Compound & Symmetry & Theory & V/N [Å^3/atom] \\
\hline
BaCaBiF & P4/nmm & PET-MAD-S 1.6 (machine-learned potential) & 30.5 \\